First-principles data

Compound & System & Theory & Remark & CBM of the slab's upper half vs. vacuum [eV] \\
\hline
restructured form of adsorbate-free β-Si$_{3}$N$_{4}$(0001) with 5.3 nm⁻² substitution sites, each 2 N → 3 O & surface unit cell of 1.50 nm² & HSE06//r2SCAN+rVV10 & a rebuilt layer, which a real surface needn't reach; the slab may be too thin & -2.04 \\
OH-bearing a-Al$_{2}$O$_{3}$ + 0.9 HCl(ads)/nm² in a rearranged geometry & surface unit cell of 1.11 nm² & HSE06//r2SCAN+rVV10 & a rebuilt layer, which a real surface needn't reach; one patch of a glass that a learned potential made & -1.56 \\